First-principles data

Within PET-MAD-S 1.6 (machine-learned potential), ordered PbSi1.5Ge2.5 in #119 is found to have a bulk modulus of 61 GPa.
Experiment gives PbS (Fm-3m) a band gap of 0.42 eV (NaCl type). galena (PbS) in Fm-3m was studied in GW (G0W0@PBEsol), where its calculated band gap equals 0.75 eV.
Sc2TiSiO7 in Cm (+1% uniaxial strain along [100], other dimensions held) was studied in MACE-MPA-0 (machine-learned potential), where its energy relative to the unstrained cell equals 1.046 meV/atom and its uniaxial stress, positive in tension equals 2.598 GPa.
yttrium platinum bismuthide in #216 (uniaxial strain ∥ [111]: +2%) was studied in optB88-vdW, where its volume equals 25.9 Å³ per atom.
Within PW91, Ta3NbC3Si in #71 is found to have a density of states within about 0.2 eV of the Fermi level of 0.444 states/eV per atom.
KLaHfPbO6 in F-43m was studied in DFT-PBEsol, where its mean electron mass equals 0.43 electron masses.
FeCo2Pt in #25 (uniaxial [010] strain of +2.4%, laterally clamped) was studied in DFT (LDA), where its density of states within about 0.2 eV of the Fermi level equals 0.989 states/eV per atom, its spin polarisation near the Fermi level equals -52.72 % and its largest spin moment on one atom equals 2.653 μB.
NbW2MoS8 in #25 (under biaxial strain of +3% in the (010) plane) was studied in r2SCAN+D3(BJ), where its longest distance from S to its first shell of neighbours equals 2.474 Å and its strain normal to the (010) plane equals -0.874 %.